{"formula": "coincidence interface of B20 CoSi(001) with Ti(0001)", "case": "matched at 6:15 surface cells, rotated by 0°, Ti strained by 3.4% and -0.5%", "xc": "r2SCAN+rVV10", "remark": "not checked against measurements; an idealized interface; the partner is strained, as a thick film wouldn't be; the partner has distorted; the interface was relaxed in a higher electronic state; its electronic or magnetic state is unsure", "work of separation for cleavage within the CoSi, with its interfacial layer left attached [J/m^2]": 4.03}
{"formula": "c-Si", "case": "substitutional Cu, charge 0, spin 1/2, about Cs symmetry, nucleus: Cu with 4 Si at 2.28 to 2.37 Å, part of the defect, 2.37 Å from the atom with the most spin", "xc": "r2SCAN on HSE06 geometries", "remark": "transition-metal guests' couplings missed their lab check; not the lowest state that a search found; not HSE06's ground state; may be spin-contaminated; sensitive to the k-mesh; rough, as it's sensitive to the k-mesh; the orbital term is left out, and may be large", "⁶³Cu anisotropic hyperfine constant b (A∥ = a + 2b) [MHz]": -70.3}
{"formula": "the reaction SiH3N(CH3)2* → SiH2N(CH3)2* + H* on Si/Ti-terminated C54-TiSi2(131) (axes a < b < c)", "xc": "r2SCAN+rVV10//rev-vdW-DF2", "remark": "not checked against measurements", "ΔE of reaction with adsorbates at infinite separation [eV]": -0.73}
{"formula": "amorphous ternary oxide containing indium and zinc in a mole ratio of 1 to 3", "case": "In atom (with a share of the trapped electrons; neighbours O at 2.12, 2.24, 2.31, 2.33 and 2.33 Å; nearest metal Zn at 2.84 Å; 2.01 Å from the defect) at an O vacancy (charge 0; the missing O was bonded to 3 In and 1 Zn; nearest metals In at 2.0 Å, In at 2.0 Å, In at 2.7 Å, Zn at 2.7 Å and Zn at 2.9 Å)", "xc": "LAK on r2SCAN geometries", "remark": "such values missed their lab check, which had only other elements; a learned potential made the glass; it may ionize in a larger cell", "¹¹⁵In quadrupolar coupling constant C_Q [MHz]": -183, "electric field gradient asymmetry parameter": 0.49}
{"formula": "gaseous SiH(NEt2)", "case": "name: (diethylamido)hydridosilicon", "xc": "CCSD(T)//ωB97X-D3(BJ)", "remark": "not checked against measurements; more diffuse functions might bind the anion more", "electron affinity (adiabatic) [eV]": 0.07, "vertical detachment energy of the anion [eV]": 0.12}
{"formula": "W(CO)6 adsorbed on hydroxylated anatase TiO2(001), with 4.7 terminal OH per nm²", "case": "coverage 0.78 per nm², intact", "xc": "r2SCAN+rVV10", "remark": "the real surface's reconstruction is left out", "E_def,surf [eV]": 0.01, "deformation energy of the adsorbate [eV]": 0.02, "interaction energy between the deformed adsorbate and the deformed surface [eV]": -0.62, "dispersion component of the adsorption energy from the nonlocal correlation functional [eV]": -0.39}
{"formula": "TiN(111), with a full layer of O in the places of the next N", "xc": "r2SCAN on r2SCAN+rVV10 geometries", "remark": "an idealized termination", "work function φ [eV]": 5.60}
{"formula": "step MoOCl4* + H* → MoOCl3* + HCl* on Mo(110) with a preadsorbed H coverage of 10.7 nm⁻²", "case": "1.12 nm² cell", "xc": "harmonic transition-state theory on RPBE//rev-vdW-DF2", "remark": "an adsorbed state may be short-lived; it may split as it lands; the layer rearranges into a higher form than its reference, and a lower one may exist; only an estimate, as no saddle converged; may be too fast, as any rise to the separated fragments isn't counted", "log10 of the forward rate constant in site⁻¹ s⁻¹ at 200 °C and unit coverages": -4.3, "log10 of the forward rate constant in site⁻¹ s⁻¹ at 300 °C and unit coverages": -0.9, "log10 of the forward rate constant in site⁻¹ s⁻¹ at 400 °C and unit coverages": 1.6}
{"formula": "Mo1 Si2", "sg": "I4/mmm, no. 139", "case": "oxygen atoms inserted at random interstitial positions, 5.8 per 100 lattice sites, atoms at rest, averaged over directions", "xc": "r2SCAN + Kubo-Greenwood on PBEsol geometries", "remark": "not checked against measurements; over 15% unsure, as the sampled cells differ; the extrapolation to zero broadening is over 20% unsure; the cells have too few levels near the Fermi level for a sure extrapolation; the true value may be far higher, owing to localization; the host has few or slow carriers, so it may be off severalfold", "residual resistivity ρ_0 [uOhm cm]": 517, "residual electrical resistivity normalized by defect concentration [μΩ cm per % of sites]": 89}
{"formula": "an isolated pair of neutral Li and Tl atoms", "case": "lowest electronic state found, head-on collision, by centre-of-mass energy", "xc": "scalar-relativistic Hartree-Fock", "remark": "not checked against measurements", "internuclear separation at closest approach for E = 300 eV [Å]": 0.561, "internuclear separation at closest approach for E = 1000 eV [Å]": 0.3644, "internuclear separation at closest approach for E = 3000 eV [Å]": 0.2269}
{"formula": "parallel-plate capacitor of wurtzite-type Al0.86Sc0.14N(0001) with both Pt(111) plates grounded", "case": "8 cation planes thick, ordered alloy with zigzag chains of the rarer cation, fcc Pt strained to fit the film, abrupt single-domain model", "xc": "r2SCAN+rVV10", "remark": "this method missed its lab check; includes any change in the interface's bonding", "change in electron barrier height on polarisation reversal (pointing away from the electrode minus towards it) [eV]": -0.23, "electron barrier change ΔΦ_n upon switching, scaled to the thick-film limit (polarization away from the electrode minus toward it) [eV]": -0.23, "effective screening length λ [Å]": -0.008}
{"formula": "gaseous InHEt2", "case": "name: diethylhydridoindium", "xc": "ωB97X-D3(BJ)", "Hirshfeld charge on In [e]": 0.52, "Hirshfeld partial charge on the terminal hydrogen bound to the central indium [e]": -0.17, "Hirshfeld charge on each ethyl group [e]": -0.18}
{"formula": "oxygen vacancy near the a-ZrO2/a-Al2O3 interface", "case": "5.4 Å into the amorphous ZrO2 from interface 1, at a site bonded to 3 Zr", "xc": "HISS", "remark": "one site in one model; a metastable level in HSE06; the same calculation in HSE06 missed its lab check", "ε(+1/0) − E_VBM, a-ZrO2 [eV]": 4.59}
{"formula": "the gas-phase reaction ReCp(CO)2(N2) → ReCp(CO)(N2) + CO", "xc": "ωB97M-V//PBE0-D3(BJ)", "remark": "not checked against measurements; a ground state's spin is unsure", "enthalpy of bond dissociation at 298 K [kJ/mol]": 271.7, "reaction Gibbs free energy at 298 K and 1 bar [kJ/mol]": 223, "reaction Gibbs free energy at 500 K and 1 bar [kJ/mol]": 189, "reaction Gibbs free energy at 700 K and 1 bar [kJ/mol]": 156}
{"formula": "non-crystalline SiO2 with 4.1 surface OH groups per square nanometer", "case": "reaction O-[C3H9Si]* + Hf(OiPr)4 → O-Hf(OiPr)3* + [C3H9Si]OiPr (Hf(OiPr)4 = tetraisopropoxohafnium) at a full inhibitor layer of (dimethylamino)trimethylsilane (bound by SiMe3(NMe2) + H* → SiC3H9* + C2H7N; 2.8 per nm²), less one molecule per cell,, 1.45 nm² cell", "xc": "ωB97M-V//r2SCAN+rVV10", "remark": "not checked against measurements; one patch of a glass that a learned potential made; the slab has a lower form; the top may be a constrained point on the way into the layer", "transition-state energy relative to the separated reactants [eV]": -0.50}
{"formula": "amorphous indium gallium zinc oxide with an atomic ratio of In:Ga:Zn = 3:1:2", "case": "In atom (neighbours O at 2.12, 2.12, 2.20 and 2.20 Å; H at 1.84 Å; nearest metal Ga at 3.19 Å; 1.84 Å from the defect) at an O vacancy holding two H (charge +2; as one H on metal and a hydroxyl; the missing O was bonded to 2 In, 1 Ga and 1 Zn; nearest metals In at 2.0 Å, In at 2.2 Å, Ga at 2.2 Å, Zn at 2.9 Å and Ga at 3.4 Å)", "xc": "HSE06 ΔSCF on r2SCAN geometries", "remark": "not checked against measurements; a learned potential made the glass; without the cell's charged background, about 0.2 eV higher per unit of positive charge", "E_B(In 3d) − ⟨E_B(In 3d, defect-free film)⟩ [eV]": 0.52}
{"formula": "amorphous InGaZnO4", "case": "Ga atom (bonded to 4 O; to 5 O without the defect; 2.51 Å from the defect) at an O vacancy (charge 0; the missing O was bonded to 3 In and 1 Ga; nearest metals In at 1.5 Å, In at 2.1 Å, Ga at 2.5 Å, In at 2.8 Å and Ga at 3.5 Å)", "xc": "r²SCAN", "remark": "not checked against measurements; a learned potential made the glass; with the core hole its sign may differ", "ΔE_B(Ga 1s, initial state) with respect to the pristine-film Ga average [eV]": -0.18, "defect-induced initial-state shift in the Ga 1s binding energy of the same atom [eV]": 0.13}
{"formula": "isolated neutral Ca–Lu atom pair", "case": "lowest electronic state found, spin-unrestricted", "xc": "scalar-relativistic Hartree-Fock", "remark": "unlike r2SCAN's", "2M_S at R = 0.45 Å": 3, "2M_S at R = 0.5 Å": 3, "2M_S at R = 0.8 Å": 3, "2M_S at R = 0.9 Å": 3, "2M_S at R = 1 Å": 5, "2M_S at R = 1.1 Å": 3}
{"formula": "SiF adsorbed on the Ir (211) facet", "xc": "rev-vdW-DF2", "adsorbate net charge from Bader charge analysis [e]": 0.82, "ΔΦ upon adsorption (1 adsorbate per 1.09 nm²) [eV]": 0.18, "highest harmonic wavenumber of the adsorbate [cm^-1]": 859}
{"formula": "amorphous ternary oxide containing indium and zinc in a mole ratio of 1 to 5", "case": "Zn atom (bonded to 5 O; to 4 O without the defect; 2.46 Å from the defect) at an O vacancy holding two H (charge +2; as one H on metal and a hydroxyl; the missing O was bonded to 1 In and 3 Zn; nearest metals Zn at 1.9 Å, Zn at 2.2 Å, In at 2.3 Å, Zn at 2.8 Å and Zn at 3.1 Å)", "xc": "r²SCAN", "remark": "not checked against measurements; a learned potential made the glass; without the cell's charged background, about 0.2 eV higher per unit of positive charge; with the core hole its sign may differ", "ΔE_B(Zn 1s, initial state) with respect to the pristine-film Zn average [eV]": 0.12, "defect-induced initial-state shift in the Zn 1s binding energy of the same atom [eV]": 0.20}
{"formula": "amorphous silicon nitride with 20 at.% incorporated H (SiN:H, simulated as Si44N62H26)", "case": "reaction Si-N + H2S → Si-SH + H-N of one molecule with one Si-N bond, mean over 3 typical bonds", "xc": "rev-vdW-DF2 on r2SCAN+rVV10 geometries", "remark": "barely checked against measurements; the glass is a bond-switching model; probably about 0.2 eV too low, to judge by coupled cluster on molecules; many such bonds gave no path; at some sites the attacked bond doesn't fully break; at some sites it includes a lasting rearrangement of the glass; at some sites a higher saddle may lie on the way", "E_TS (vs. free gas + empty glass) [eV]": 2.71}
{"formula": "gaseous In(SiCl3)Cl2", "case": "name: dichloro(trichlorosilyl)indium", "xc": "B2GP-PLYP-D3(BJ)//ωB97X-D3(BJ)", "remark": "not checked against measurements", "vertical ionization energy [eV]": 10.31, "adiabatic ionization energy (AIE) [eV]": 9.56, "E(neutral) − E(anion) with both at the neutral equilibrium geometry [eV]": 1.06, "electron affinity (adiabatic) [eV]": 2.37, "vertical detachment energy of the anion [eV]": 3.39}
{"formula": "beta-Si3N4", "case": "As atom occupying a N lattice site, charge -3, spin 1/2, on the N site with 3 Si at a mean 1.74 Å, about C1 symmetry, nucleus: Si with 4 N at 1.75 to 1.79 Å, 2.63 Å from the atom with the most spin", "xc": "r2SCAN on HSE06 geometries", "remark": "this charge is never the stable one; the isotropic part lacks core polarization", "²⁹Si isotropic hyperfine coupling constant [MHz]": -22.6, "anisotropic ²⁹Si hyperfine constant b (A∥ = a + 2b) [MHz]": -3.27}
{"formula": "(001) SnF4", "case": "1.65 nm² cell", "xc": "HSE06-D3(BJ)//r2SCAN+rVV10", "highest occupied state of the slab relative to the vacuum level [eV]": -12.55, "LUMO level of the slab relative to vacuum [eV]": -6.61}
{"formula": "gas-phase ion-pair formation e⁻ + SiMeI → SiI⁺ + CH3⁻ + e⁻", "xc": "CCSD(T)//ωB97X-D3(BJ)", "remark": "not checked against measurements", "thermochemical threshold E_th(0 K) [eV]": 10.12}
{"formula": "dissociation of adsorbed AlCl2 into AlCl* and Cl* on Al-terminated Al3Ta(110)", "xc": "harmonic transition-state theory on r2SCAN+rVV10//rev-vdW-DF2", "remark": "the same calculation in rev-vdW-DF2 missed its lab check on barriers", "log10 of the forward rate constant in s⁻¹ at 200 °C": 6.5, "log10 of the forward rate constant in s⁻¹ at 300 °C": 7.7, "log10 of the forward rate constant in s⁻¹ at 400 °C": 8.4, "log10(k_rev/s⁻¹) at 300 °C, per site at unit coverages": 13.0}
{"formula": "the aqueous conversion of [CuI(H2O)3] (distorted tetrahedral, singlet) to [CuI(H2O)] (linear, singlet)", "case": "balanced by liquid water", "xc": "r2SCAN-D4/SMD//B3LYP-D4 with no outer waters", "remark": "not checked against measurements", "standard-state Gibbs free energy change (25 °C) [kJ/mol]": -4.9}
{"formula": "gaseous (1,3-cyclohexadiene)(methylcyclopentadienyl)iridium (Ir(MeCp)(chd))", "case": "C atom (bonded to H, 2 C and Ir; C-C 1.43 to 1.44 Å, C-Ir 2.11 Å; one of 2 alike), isolated molecule", "xc": "HSE06 ΔSCF on r2SCAN+rVV10 geometries", "remark": "its lab check passed, but lacked some of these elements", "vacuum-referenced C 1s core-level binding energy calibrated against one experimental peak [eV]": 290.02, "ΔBE(C 1s) vs. gas-phase CH4 (reference C bonded to 4 H) [eV]": -0.82}
{"formula": "fragmentation of gaseous AsO2(OH) into AsO2 and OH⁻ upon electron capture", "xc": "CCSD(T)//ωB97X-D3(BJ)", "remark": "not checked against measurements", "thermochemical threshold E_th(0 K) [eV]": 1.50}
{"formula": "electron-impact cracking of ReOCl2 gas to ReCl2⁺ + O + 2e⁻", "xc": "PBE0-D3(BJ)//ωB97X-D3(BJ)", "remark": "not checked against measurements", "thermochemical threshold E_th(0 K) [eV]": 15.10}
{"formula": "amorphous ternary oxide containing indium and zinc in a mole ratio of 1 to 1", "case": "Zn atom (bonded to 4 O at 1.90 to 2.01 Å), defect-free, quenched sample 4", "xc": "r²SCAN", "remark": "such values missed their lab check; a learned potential made the glass", "electric quadrupole interaction constant C_Q(⁶⁷Zn) [MHz]": 25.0, "electric field gradient asymmetry parameter": 0.08}
{"formula": "isolated neutral Br–Ag atom pair", "case": "lowest electronic state found, head-on collision, by centre-of-mass energy", "xc": "scalar-relativistic Hartree-Fock", "remark": "not checked against measurements", "internuclear separation at closest approach for E = 1000 eV [Å]": 0.656, "internuclear separation at closest approach for E = 3000 eV [Å]": 0.4672}